DFT results

Pb2SeSO6 in Pm by DFT-PBEsol -> a-axis length 4.501 Å, b-axis length 5.404 Å, c 6.440 Å, theoretical density 6.869 g/cm³, average nearest-neighbor distance ⟨d_NN⟩ 1.811 Å, β (conventional cell) 106.5 deg
Pt3Pd5Si8 in No. 8 by DFT (r2SCAN) (remark: doubtful: it includes the strain energy of another functional's geometry) -> formation energy -0.59 eV/atom
TaZrC2 in No. 166, on the lattice of TaNbC2 by PET-OMat-S (machine-learned potential) -> G_Hill 210.1 GPa, Hill-averaged Young's modulus 521.3 GPa, single-crystal elastic constant C11 597.3 GPa, single-crystal elastic constant C12 179.7 GPa, single-crystal elastic constant C13 224.9 GPa, single-crystal elastic constant C33 559.9 GPa
potassium hafnium fluoride in No. 15, +2% biaxial strain in the (001) plane, other dimensions held by DFT-PBEsol -> E_strained − E_unstrained 2.999 meV/atom, average in-plane normal stress (+ tensile, − compressive) 1.815 GPa